DFT results

a neighbouring Nb_Mo + Cl_S defect pair in a free-standing 2H-MoS$_{2}$ monolayer was studied in HSE06 (remark: such sites, shapes and spins missed their lab check), where its shortest Nb–S interatomic distance at charge 0 equals 2.42 angstrom, its q$_{Bader}$(Nb), charge state 0 equals 1.70 e, its shortest Cl–Mo interatomic distance at charge 0 equals 2.46 angstrom, its q$_{Bader}$(Cl), charge state 0 equals -0.54 e, its N_↑ − N_↓ (q = -1) equals 1 μ_B and its shortest Nb–S interatomic distance at charge -1 equals 2.43 angstrom.